## SiOC(CF3)(CHC(CF3)(O))* → hfac* + Si* on the Rh(211) surface, hfac: hexafluoroacetylacetonate
harmonic transition-state theory on optB88-vdW//rev-vdW-DF2 results
remark: the same calculation in rev-vdW-DF2 missed its lab check on barriers; the barrier may be too low, as DFT didn't follow the whole path
log10 of the forward rate constant in s⁻¹ (200 °C): 0.3
log10 of the forward rate constant in s⁻¹ (300 °C): 2.4
log10 of the forward rate constant in s⁻¹ (400 °C): 3.9
log10 of the backward rate constant in s⁻¹ (300 °C, per site at unit coverages): 5.3